DFT results

[DFT-r2SCAN] RhSi (space group P2₁3, cubic), isolated [110] nanowire with a diameter of 0.86 nm, made, wire stoichiometry Rh₁₅Si₁₅, 30 atoms in the 1D unit cell (remark: magnetic here, unlike the bulk, perhaps spuriously): mean relative bond-length change Δd/d_0 on relaxing the ideal bulk-truncated structure = -1.9 %, maximum transverse internuclear separation d_max in the wire = 7.7 angstrom
[DFT-r2SCAN] TiSi (space group Pnma, orthorhombic), isolated [001] nanowire with a diameter of 0.55 nm, made, wire stoichiometry Ti₄Si₄, 8 atoms in the 1D unit cell (remark: magnetic here, unlike the bulk, perhaps spuriously): mean relative bond-length change Δd/d_0 on relaxing the ideal bulk-truncated structure = 0.0 %, maximum transverse internuclear separation d_max in the wire = 3.9 angstrom
[DFT-r2SCAN] IrSi (space group Pnma), free-standing 0.95 nm diameter [100] nanowire, 28 atoms per repeat, as Ir14Si14: mean relative bond-length change Δd/d_0 on relaxing the ideal bulk-truncated structure = -1.5 %, maximum transverse internuclear separation d_max in the wire = 8.8 angstrom
[DFT-r2SCAN] W (space group Im3̄m, cubic), isolated [110] nanowire with a diameter of 0.8 nm, made, periodic cell containing 14 atoms (remark: magnetic here, unlike the bulk, perhaps spuriously): mean relative bond-length change Δd/d_0 on relaxing the ideal bulk-truncated structure = -3.5 %, maximum transverse internuclear separation d_max in the wire = 7.4 angstrom